Calculated properties

| formula | space group | case | theory | remark | result | measured |
|---|---|---|---|---|---|---|
| CdZn2Se3 | Cc | I_{Se} center (site 3 of 3), 1 of 18 replaced | DFT (PBEsol) | doubtful | substitution energy 1.44 eV | - |
| Na2HOBr(010) slab | P2_1/m | slab thickness = 7.4 Å | DFT (PBEsol) | - | surface energy per unit area 0.32 J/m^2 | - |
| cristobalite SiO2(101) slab | P4_12_12 | slab thickness = 12.3 Å | r²SCAN+D4 | - | conduction band minimum below the vacuum level 2.25 eV | SiO2 (amorphous): electron affinity = 0.9 eV (300 K, approximate) |
| Cs2NH5 | Cm | - | DFT (PBEsol) | - | hole effective mass mh* harmonically averaged over directions 1.105 mₑ; VRH shear modulus G 3.99 GPa; VRH-averaged elastic modulus E 10.53 GPa; νH 0.318; vL (polycrystal) 2.218 km/s | - |
| In2Sb2Se3Te3 | P1 | isolated sheet, N = 2 layers | rVV10 | - | average nearest-neighbour interatomic distance 2.898 Å; thickness d from the bottommost to the topmost atom 17.09 Å; average layer spacing d_avg 9.870 Å | - |
| Nb2Pd(101) slab | I4/mcm | slab thickness = 4.0 Å | DFT (r2SCAN) | - | vacuum work function 4.00 eV | - |
| VMoN2(11-20) slab | P-6m2 | slab thickness = 7.0 Å | r²SCAN+D3(BJ)-ATM | - | surface energy per unit area 3.07 J/m^2 | - |
| Cr2Ir3B5 | Imm2 | neutral Ir_{Cr} center, supercell size: 50 atoms | DFT (PBEsol) | - | electronic DOS in a window of about ±0.4 eV centered on the Fermi energy 0.487 states/eV per atom | - |
| PtNi2Te3Se3 | R3 | - | vdW-DF-cx | - | electronic DOS in a window of about ±0.4 eV centered on the Fermi energy 0.469 states/eV per atom | - |
| Ga3AlN2As2(010) slab | Cm | slab thickness = 8.9 Å | HISS+SOC | doubtful: this k-mesh is coarse for a metal | ionization potential 5.18 eV | - |
| Ru2AuAl3(110) slab | P4/mmm | slab thickness = 6.5 Å | DFT-LDA | doubtful: it includes the strain energy of another functional's geometry | surface energy per unit area 2.10 J/m^2 | - |
| MgCr5Se8 | I-4m2 | S_{Se} center (next to 4 Cr), 1 of 16 replaced | hybrid DFT (HSE06) | - | total spin magnetic moment of the cell 32 Bohr magnetons; largest atomic spin magnetic moment 3.612 Bohr magnetons | - |
| BaH4O2Br2 | C2/c | (001) surface, 15.2 Å film | r²SCAN+D3(BJ)-ATM | - | surface energy per unit area 0.29 J/m^2 | - |
| Mg3MnO4 | I4/mmm | (100) surface, 10.6 Å film | r²SCAN+rVV10 | not the ground state | calculated VBM–CBM gap 0.39 eV | - |
| Ni2AuGa | P4/mmm | neutral V_{Au} center, supercell size: 32 atoms | MS1 | - | electronic DOS in a window of about ±0.4 eV centered on the Fermi energy 0.723 states/eV per atom | - |
| Pb4SSe2Te | R3m | Na_{Pb} center (next to 3 Se and 3 Te), 1 of 16 replaced | DFT (PBEsol) | - | calculated energy separation between the highest filled and lowest empty states 0.000 eV; calculated largest gap near EF 0.201 eV | - |